Computed values

Formula	Symmetry	System	Functional	Theoretical band gap [eV]
Mg3Pt2Cd2	R-3m	on the lattice of Mg3Pt2In2	HSE	0.00
MgPdCs2Br6	I4/mmm	-	HSE	2.12